Computed values

| compound | space group | system | functional | N(E) within ~0.2 eV of E_F [states/eV per atom] |
|---|---|---|---|---|
| Ti2BN | Cmcm | (001) slab, slab thickness = 4.5 Å | HISS | 0.297 |